DFT results

fcc Ar (space group Fm-3m) (+0.8% biaxial strain in the (111) plane) was studied in HSE06+BSE, where its binding energy of the lowest zero-momentum exciton equals 2.484 eV, its energy of the lowest optically active exciton equals 7.694 eV and its index of refraction at 589 nm (excitons included) equals 1.392. Measurements on unstrained Ar (fcc, Fm-3m) find an exciton binding energy of 2.36 eV (Wannier series Rydberg from n>1 states; n=1 exciton deviates, exciton series spectra). Measurements on unstrained Ar (solid, Fm-3m) find a refractive index of 1.29 (at 488 nm, 60 K).